[r2SCAN+rVV10] ordered GeSe0.75S0.25 (P-1, #2), Ca-for-Ge substitution, ordered alloy, host site 2i (neighbors: 1 × S, 2 × Se, ⟨d⟩ = 2.53 Å): distance from the Ca atom to its nearest neighbour, S (charge 0) = 2.84 Å, displacement of the Ca atom from the lattice site (charge 0) = 0.49 Å